Calculated properties

According to MACE-MPA-0 (machine-learned potential), Sc6In2CN [P4/mmm] (+1.5% shear, axes [110] and [001]) has an energy relative to the unstrained cell of 1.192 meV/atom and a shear stress of 1.387 GPa.

According to PBEsol, CsInMo2O8 [P-3m1] (uniaxial [11-20] strain of +2.4%, laterally clamped) has an energy relative to the unstrained cell of 2.251 meV/atom and a uniaxial stress, positive in tension of 1.788 GPa.

At the PET-OMAD-S (machine-learned potential) level, Zr3PdSi3 [C2/m] (under biaxial strain of +4.5% in the (001) plane, other dimensions fixed) shows an energy relative to the unstrained cell of 65.07 meV/atom and a mean in-plane stress, positive in tension of 12.39 GPa.

At the PET-MAD-S 1.6 (machine-learned potential) level, La4Cu4O4SSe3 [P4mm] (+1.6% uniaxial strain along [110], other dimensions held) shows an energy relative to the unstrained cell of 2.198 meV/atom and a uniaxial stress, positive in tension of 2.405 GPa.

According to rVV10, WMo2Te6 [C2/m] (-1.2% (001) biaxial strain) has an energy relative to the unstrained cell of 2.149 meV/atom and a mean in-plane stress, positive in tension of -1.062 GPa.

According to rigid-ion Morse (force field), orthorhombic calcium zirconate [Pnma] (under biaxial strain of +2.4% in the (010) plane, other dimensions fixed) has an energy relative to the unstrained cell of 19.36 meV/atom and a mean in-plane stress, positive in tension of 9.371 GPa.

According to PET-OMat-S+D3(BJ) (machine-learned potential), SnBiSe3 [R-3] (under biaxial strain of +1.6% in the (0001) plane, other dimensions fixed) has an energy relative to the unstrained cell of 4.187 meV/atom and a mean in-plane stress, positive in tension of 1.373 GPa.

According to MACE-MPA-0 (machine-learned potential), ordered Zn0.2Cd0.2Hg0.6S0.4Te0.6 [Pm] (+1% (001) biaxial strain) has an energy relative to the unstrained cell of 1.466 meV/atom and a mean in-plane stress, positive in tension of 0.742 GPa.